1. an O vacancy holding one H in amorphous Ga-Zn oxide (Ga:Zn = 1:5), mean over sites: r2SCAN + transition-state theory (remark: a learned potential made the glass; not checked against measurements) log10(rate/s⁻¹) at T = 100 °C, hydroxyl formation from H bound to metal, lowest-barrier hop, defect charge +1 -3.1, log10(rate/s⁻¹) at T = 250 °C, hydroxyl formation from H bound to metal, lowest-barrier hop, defect charge +1 1.5
2. H interstitial in amorphous In-Ga-Zn-O (In:Ga:Zn = 1:2:1), mean over sites: r2SCAN + transition-state theory (remark: a learned potential made the glass; not checked against measurements; leaves out hops that are too fast for the theory, which lowers the mean) base-10 logarithm of the transition-state-theory rate (per second) of the lowest-barrier proton migration step to another O, q = +1, 400 °C 7.7
3. interstitial O in amorphous InGaZnO4 of low density (5.53 g/cm³), mean over sites: HSE06 (relaxed in HSE06) + transition-state theory with r2SCAN prefactors (remark: a learned potential made the glass; not checked against measurements; it may sooner change its charge at some sites; a lower hop is often missed) lg of the lowest-barrier migration-hop rate of the surplus oxide ion in s⁻¹, charge -2, at 100 °C -0.7, lg of the lowest-barrier migration-hop rate of the surplus oxide ion in s⁻¹, charge -2, at 250 °C 3.2, lg of the lowest-barrier migration-hop rate of the surplus oxide ion in s⁻¹, charge -2, at 400 °C 5.3
4. Cl_O defect in a-In-Ga-O (In/Ga = 1/5), mean over sites: HISS + transition-state theory with r2SCAN prefactors (remark: a learned potential made the glass; not checked against measurements; a lower hop is often missed; one hop doesn't show how mobile it is) log10(rate/s⁻¹) of the lowest-barrier Cl hop to a new site, q = +1, T = 100 °C -17.4, log10(rate/s⁻¹) of the lowest-barrier Cl hop to a new site, q = +1, T = 250 °C -8.7, log10(rate/s⁻¹) of the lowest-barrier Cl hop to a new site, q = +1, T = 400 °C -3.8
5. interstitial N2 in amorphous In-Zn-O (In:Zn = 1:2), mean over sites beside voids: r2SCAN + transition-state theory (remark: a learned potential made the glass; not checked against measurements; a lower hop is often missed; one hop doesn't show how mobile it is) log10 k for the minimum-barrier hop of N2 to a new site (k in s⁻¹), q = 0, at 100 °C -9.3, log10 k for the minimum-barrier hop of N2 to a new site (k in s⁻¹), q = 0, at 250 °C -2.9, log10 k for the minimum-barrier hop of N2 to a new site (k in s⁻¹), q = 0, at 400 °C 0.7
6. Cl_O defect in a-In-Zn-O (In/Zn = 1/1), mean over sites: r2SCAN + transition-state theory (remark: a learned potential made the glass; not checked against measurements; a lower hop is often missed; one hop doesn't show how mobile it is) log10(rate/s⁻¹) of the lowest-barrier Cl hop to a new site, q = +1, T = 100 °C -14.8, log10(rate/s⁻¹) of the lowest-barrier Cl hop to a new site, q = +1, T = 250 °C -6.8, log10(rate/s⁻¹) of the lowest-barrier Cl hop to a new site, q = +1, T = 400 °C -2.3
7. V_O-2H complex in a-InGaO with In:Ga = 1:2, mean over sites: HSE06 (relaxed in HSE06) + transition-state theory with r2SCAN prefactors (remark: a learned potential made the glass; not checked against measurements; only 4 of 8 sites gave a value; a larger cell would probably lower r2SCAN's barrier at some sites) common logarithm of the lowest-barrier rate per second for one of two metal-bound H moving to form a hydroxyl, the other H staying on metal, q = 0, 100 °C 0.7, common logarithm of the lowest-barrier rate per second for one of two metal-bound H moving to form a hydroxyl, the other H staying on metal, q = 0, 250 °C 4.2, common logarithm of the lowest-barrier rate per second for one of two metal-bound H moving to form a hydroxyl, the other H staying on metal, q = 0, 400 °C 6.3
8. H interstitial in amorphous In-Ga-Zn-O (In:Ga:Zn = 2:2:1), mean over sites: HISS + transition-state theory with r2SCAN prefactors (remark: a learned potential made the glass; not checked against measurements; leaves out hops that are too fast for the theory, which lowers the mean) base-10 logarithm of the transition-state-theory rate (per second) of the lowest-barrier proton migration step to another O, q = +1, 250 °C 6.7, base-10 logarithm of the transition-state-theory rate (per second) of the lowest-barrier proton migration step to another O, q = +1, 400 °C 8.1
9. single hydrogen atom at an oxygen vacancy site in amorphous In-Sn-Zn oxide, cation ratio In:Sn:Zn = 1:1:1, mean over sites: HSE06 + transition-state theory with r2SCAN prefactors (remark: a learned potential made the glass; not checked against measurements; in r2SCAN it would probably ionise first at some sites) lg(k/s⁻¹) for the lowest-barrier H jump from metal to metal at 100 °C in charge state +1 -13.9, lg(k/s⁻¹) for the lowest-barrier H jump from metal to metal at 250 °C in charge state +1 -6.1, lg(k/s⁻¹) for the lowest-barrier H jump from metal to metal at 400 °C in charge state +1 -1.7
10. single hydrogen atom at an oxygen vacancy site in amorphous In-Ga-Zn oxide, cation ratio In:Ga:Zn = 3:1:2, mean over sites: HISS + transition-state theory with r2SCAN prefactors (remark: a learned potential made the glass; not checked against measurements; in r2SCAN it would probably ionise first at some sites) lg(k/s⁻¹) for the lowest-barrier H jump from metal to metal at 100 °C in charge state +1 -8.7, lg(k/s⁻¹) for the lowest-barrier H jump from metal to metal at 250 °C in charge state +1 -2.6, lg(k/s⁻¹) for the lowest-barrier H jump from metal to metal at 400 °C in charge state +1 0.8
11. interstitial H in amorphous In-Ga-Mg oxide (In:Ga:Mg = 1:1:1), mean over sites: HISS + transition-state theory with r2SCAN prefactors (remark: a learned potential made the glass; not checked against measurements) base-10 logarithm of the transition-state-theory rate (per second) of the lowest-barrier proton migration step to another O, q = +1, 100 °C 3.6, base-10 logarithm of the transition-state-theory rate (per second) of the lowest-barrier proton migration step to another O, q = +1, 250 °C 6.3, base-10 logarithm of the transition-state-theory rate (per second) of the lowest-barrier proton migration step to another O, q = +1, 400 °C 7.8
12. amorphous Ga2O3 containing an O_i defect, mean over sites: DD-PBE0 + transition-state theory with r2SCAN prefactors (remark: a learned potential made the glass; not checked against measurements; a lower hop is often missed) lg of the lowest-barrier migration-hop rate of the surplus oxide ion in s⁻¹, charge -2, at 100 °C -0.4, lg of the lowest-barrier migration-hop rate of the surplus oxide ion in s⁻¹, charge -2, at 250 °C 3.5, lg of the lowest-barrier migration-hop rate of the surplus oxide ion in s⁻¹, charge -2, at 400 °C 5.6
13. O interstitial in amorphous In-Ga-Zn-O (In:Ga:Zn = 4:1:1), mean over sites: HISS + transition-state theory with r2SCAN prefactors (remark: a learned potential made the glass; not checked against measurements; it may sooner change its charge at most sites; a lower hop is often missed) log10(rate/s⁻¹) of O-O bond migration to a new O pair, lowest barrier, q = 0, T = 100 °C -10.2, log10(rate/s⁻¹) of O-O bond migration to a new O pair, lowest barrier, q = 0, T = 250 °C -3.6, log10(rate/s⁻¹) of O-O bond migration to a new O pair, lowest barrier, q = 0, T = 400 °C 0.2
14. F on O's site in amorphous In-Ga-Zn oxide (In:Ga:Zn = 2:1:3), mean over sites: HSE06 (relaxed in HSE06) + transition-state theory with r2SCAN prefactors (remark: a learned potential made the glass; not checked against measurements; a lower hop is often missed; one hop doesn't show how mobile it is) log10(rate/s⁻¹) of the lowest-barrier F hop to a new site, q = +1, T = 100 °C -12.9, log10(rate/s⁻¹) of the lowest-barrier F hop to a new site, q = +1, T = 250 °C -5.6, log10(rate/s⁻¹) of the lowest-barrier F hop to a new site, q = +1, T = 400 °C -1.6
15. (N2)_i in amorphous In–Ga–Zn–O (In:Ga:Zn = 3:2:1), mean over sites beside voids: HSE06 (relaxed in HSE06) + transition-state theory with r2SCAN prefactors (remark: a learned potential made the glass; not checked against measurements; a lower hop is often missed; one hop doesn't show how mobile it is) log10 k for the minimum-barrier hop of N2 to a new site (k in s⁻¹), q = 0, at 100 °C -9.6, log10 k for the minimum-barrier hop of N2 to a new site (k in s⁻¹), q = 0, at 250 °C -3.4, log10 k for the minimum-barrier hop of N2 to a new site (k in s⁻¹), q = 0, at 400 °C 0.1
16. interstitial H in non-crystalline In-Ga oxide of metal ratio In:Ga = 1:1, mean over sites: r2SCAN + transition-state theory (remark: a learned potential made the glass; not checked against measurements; leaves out hops that are too fast for the theory, which lowers the mean) base-10 logarithm of the transition-state-theory rate (per second) of the lowest-barrier proton migration step to another O, q = +1, 400 °C 8.2
17. single hydrogen atom at an oxygen vacancy site in amorphous In-Ga-Zn oxide, cation ratio In:Ga:Zn = 2:1:2, mean over sites: HISS + transition-state theory with r2SCAN prefactors (remark: a learned potential made the glass; not checked against measurements; in r2SCAN it would probably ionise first at some sites) log10(rate/s⁻¹) at T = 100 °C, hydroxyl formation from H bound to metal, lowest-barrier hop, defect charge +1 -5.1, log10(rate/s⁻¹) at T = 250 °C, hydroxyl formation from H bound to metal, lowest-barrier hop, defect charge +1 0.1
18. interstitial H in non-crystalline In-W oxide of metal ratio In:W = 5:1, mean over sites: HSE06 + transition-state theory with r2SCAN prefactors (remark: a learned potential made the glass; not checked against measurements; in r2SCAN it would probably ionise first at some sites) lg(k/s⁻¹) for the lowest-barrier H jump from metal to metal at 100 °C in charge state -1 4.1, lg(k/s⁻¹) for the lowest-barrier H jump from metal to metal at 250 °C in charge state -1 6.6, lg(k/s⁻¹) for the lowest-barrier H jump from metal to metal at 400 °C in charge state -1 8.0
19. F on O's site in amorphous In-Ga-Zn oxide (In:Ga:Zn = 1:1:4), mean over sites: HISS + transition-state theory with r2SCAN prefactors (remark: a learned potential made the glass; not checked against measurements; a lower hop is often missed; one hop doesn't show how mobile it is) log10(rate/s⁻¹) of the lowest-barrier F hop to a new site, q = +1, T = 100 °C -8.2, log10(rate/s⁻¹) of the lowest-barrier F hop to a new site, q = +1, T = 250 °C -2.0, log10(rate/s⁻¹) of the lowest-barrier F hop to a new site, q = +1, T = 400 °C 1.5
20. Cl_O defect in a-Ga-Zn-O (Ga/Zn = 1/2), mean over sites: DD-PBE0 + transition-state theory with r2SCAN prefactors (remark: a learned potential made the glass; not checked against measurements; a lower hop is often missed; one hop doesn't show how mobile it is) log10(rate/s⁻¹) of the lowest-barrier Cl hop to a new site, q = +1, T = 100 °C -12.3, log10(rate/s⁻¹) of the lowest-barrier Cl hop to a new site, q = +1, T = 250 °C -4.9, log10(rate/s⁻¹) of the lowest-barrier Cl hop to a new site, q = +1, T = 400 °C -0.8
21. an O vacancy in amorphous Ga-Zn oxide (Ga:Zn = 5:1), mean over sites: HISS + transition-state theory with r2SCAN prefactors (remark: a learned potential made the glass; not checked against measurements; leaves out hops that are too fast for the theory, which lowers the mean) log10(k/s⁻¹) for the lowest-barrier vacancy jump at 100 °C, q = +2 2.7, log10(k/s⁻¹) for the lowest-barrier vacancy jump at 250 °C, q = +2 5.7, log10(k/s⁻¹) for the lowest-barrier vacancy jump at 400 °C, q = +2 7.4
22. O vacancy holding two H in amorphous In-Ga-Zn oxide (In:Ga:Zn = 10:1:1), mean over sites: HSE06 (relaxed in HSE06) + transition-state theory with r2SCAN prefactors (remark: a learned potential made the glass; not checked against measurements; in r2SCAN it would probably ionise first at some sites; a larger cell would probably lower r2SCAN's barrier at most sites) common logarithm of the lowest-barrier rate per second for one of two metal-bound H moving to form a hydroxyl, the other H staying on metal, q = 0, 100 °C -4.7, common logarithm of the lowest-barrier rate per second for one of two metal-bound H moving to form a hydroxyl, the other H staying on metal, q = 0, 250 °C 0.4
23. O interstitial in amorphous In-Ga-Zn-O (In:Ga:Zn = 1:3:2), mean over sites: HSE06 + transition-state theory with r2SCAN prefactors (remark: a learned potential made the glass; not checked against measurements; it may sooner change its charge at some sites; a lower hop is often missed) lg of the lowest-barrier migration-hop rate of the surplus oxide ion in s⁻¹, charge -2, at 100 °C 0.2, lg of the lowest-barrier migration-hop rate of the surplus oxide ion in s⁻¹, charge -2, at 250 °C 3.9, lg of the lowest-barrier migration-hop rate of the surplus oxide ion in s⁻¹, charge -2, at 400 °C 5.9
24. V_O filled by one H in amorphous In-Ti-O, In:Ti = 5:1, mean over sites: r2SCAN + transition-state theory (remark: a learned potential made the glass; not checked against measurements; in r2SCAN it would probably ionise first at some sites) log10(rate/s⁻¹) at T = 100 °C, hydroxyl formation from H bound to metal, lowest-barrier hop, defect charge +1 -0.5, log10(rate/s⁻¹) at T = 250 °C, hydroxyl formation from H bound to metal, lowest-barrier hop, defect charge +1 3.4, log10(rate/s⁻¹) at T = 400 °C, hydroxyl formation from H bound to metal, lowest-barrier hop, defect charge +1 5.6